Formula; Space group; Case; Theory; Remark; Result
BaAlBO₃F₂; P6₃/m, No. 176; -; PBEsol; -; "wavenumber of the lowest-lying optical phonon at the Brillouin zone centre (negative if imaginary) 75.11 1/cm; κ_l,avg (300 K) 2.250 W/mK; phonon thermal conductivity along the c-axis at 300 K 1.885 W/mK; isotropic average of the lattice thermal conductivity tensor at 300 K in the absence of isotopic disorder 2.279 W/mK"
Mg₃PCl₃; Pm-3m, No. 221; -; GLLB-SC; -; computed direct band gap 4.981 eV
K₂Na₂SeTe; P4mm, No. 99; -; PET-OMat-S (machine-learned potential); without LO-TO splitting; top zone-centre optical mode 190 1/cm
MgHgO₂; R-3m, No. 166; -; WC; -; C44 -4.83 GPa
HfZrRu₂Sb₂; P-4m2, No. 115; -1.2% uniaxial strain along [110]; LAK; -; average volume per atom 21 Å³/atom
CsRb₅Au₂Br₄; C2/m, No. 12; -0.5% biaxial strain in the (001) plane; r2SCAN; -; average volume per atom 43 Å³/atom
CaTl₂SiSe₄; I-42m, No. 121; -; PBEsol; without LO-TO splitting; top zone-centre optical mode 389 1/cm
Ta₂Ti₃Mn; R-3m, No. 166; -; SevenNet-l3i5 (machine-learned potential); -; wavenumber of the lowest-lying optical phonon at the Brillouin zone centre (negative if imaginary) 94.54 1/cm
Cd₂Hg₂SeTe₃; Pmm2, No. 25; -; N12; -; bulk modulus 40 GPa
LuIn; P4/mmm, No. 123; -; r²SCAN+SOC; -; average volume per atom 24 Å³/atom
In₂Te; P-3m1, No. 164; -; PBEsol; -; bulk modulus 32 GPa
WRh₄Al₃; P4/mmm, No. 123; -; HSE06; -; ΔH_f -1.0 eV/atom